Simulation summary

Sc2TaRh3 (space group Cmmm, No. 65)
functional: r2SCAN meta-GGA
volume-normalised absorption cross-section of a small spherical particle in water over 400–700 nm: 17 μm²/μm³
volume-normalised absorption cross-section of a small spherical particle in water over 700–1350 nm: 6.6 μm²/μm³

TaV2Ga (space group P4/mmm, No. 123)
functional: r2SCAN meta-GGA
magnitude of the V spin magnetic moment with spin-orbit coupling: 1.57 μ_B